DFT results

At the r2SCAN level, the tetragonal (P42/nmc) phase of HfO$_{2}$ doped with Sm on 18.8% of cation sites, with 4.69% of the O sites vacant for charge compensation (no applied stress, one SQS realization with cell contents Hf$_{26}$Sm$_{6}$O$_{61}$) (remark: the same calculation in r2SCAN+rVV10 missed its lab check; the tetragonal cell is distorted, and is tetragonal only on average; the cell is held, and may deform if free; nearer to cubic than to tetragonal) shows a mean static permittivity (at fixed strain) of 29.8, a lowest principal static permittivity (at fixed strain) of 26.4, a middle principal static permittivity (at fixed strain) of 29.4 and a highest principal static permittivity (at fixed strain) of 33.7.
At the transition-state theory on r²SCAN+rVV10 level, the reaction [C4H7O2]* + HfCp(NMe2)3 → NMe2* + [C4H7O2]Hf(C5H5)(NMe2)2 (HfCp(NMe2)3 = (cyclopentadienyl)tris(dimethylamido)hafnium) at a full inhibitor layer of butanoic acid (bound by nPrCOOH + OH* → C4H7O2* + H2O; 3.4 per nm²) on amorphous SiO$_{2}$ surface bearing 4.1 OH groups per nm² (surface cell area 1.45 nm², p = 10 Pa) (remark: not checked against measurements; from a constrained structure, not a true saddle; one patch of a glass that a learned potential made; the slab has a lower form; with estimated vibrations) shows a log10 of the net rate per site in s⁻¹, ignoring competing reactions (150 °C) of -22.2, a log10 of the net rate per site in s⁻¹, ignoring competing reactions (250 °C) of -18.9 and a log10 of the net rate per site in s⁻¹, ignoring competing reactions (350 °C) of -16.7.
At the ωB97M-V//ωB97X-D3(BJ) level, F atom elimination from InFBr$_{2}$ upon gas-phase electron capture to leave the InBr$_{2}$⁻ anion (remark: not checked against measurements) shows a thermochemical threshold energy at 0 K of 1.17 eV.
According to r²SCAN+rVV10, wurtzite AlN with Ca on 12.5% of the cation sites and Hf on 12.5% of the cation sites (stress-free, one quasi-random Al36Ca6Hf6N48 cell) (remark: not checked against measurements) has a lattice constant a of 3.257 Å and a lattice constant c of 5.075 Å.
At the HSE06 level, interstitial hydrogen in monoclinic hafnia (space group P2$_{1}$/c) (charge 0, spin 1/2, about C1 symmetry, nucleus: Hf with 7 O at 2.05 to 2.26 Å and 1 H at 2.13 Å, 2.13 Å from the atom with the most spin) (remark: this charge is never the stable one) shows a net spin on the atom (in its Voronoi cell) of 0.048 electrons, a net s spin on the atom (in its PAW sphere) of 0.001 electrons, a net p spin on the atom (in its PAW sphere) of 0.004 electrons and a net d spin on the atom (in its PAW sphere) of 0.052 electrons.
At the r²SCAN (VASP) level, interstitial oxygen at an intrinsic stacking fault on the (111) plane of ruthenium (space group Fm$\bar{3}$m) (with respect to its lowest-energy site in the bulk) (remark: not checked against measurements) shows a site energy (1.8 Å from the fault's middle, beside 4 Ru) of 0.944 eV, a site energy (2.4 Å from the fault's middle, beside 6 Ru) of 0.886 eV, a site energy (2.7 Å from the fault's middle, beside 4 Ru) of 0.438 eV, a site energy (4.8 Å from the fault's middle, beside 4 Ru) of 0.171 eV and a site energy (10.4 Å from the fault's middle, beside 4 Ru) of 0.215 eV.
According to PW6B95-D3(BJ)//ωB97X-D3(BJ), the gas-phase reaction WF6 + Si(OSiH3)3 → WF5 + SiF(OSiH3)3 (second reactant: a molecular model of an E′ centre, which is a threefold Si with an unpaired electron; surface modeled: silica) (remark: not checked against measurements; strong spin-orbit coupling is left out) has an activation enthalpy at 298 K (from separated reactants, doublet path) of -22.8 kJ/mol.
According to HSE06 on r²SCAN geometries, the twin lamella with a thickness of 3d (d = interplanar spacing) on (111) in indium phosphide (space group F$\bar{4}$3m) (both interfaces combined) has a step in an electron's potential energy across the fault (going towards the cation face) of 0.038 eV.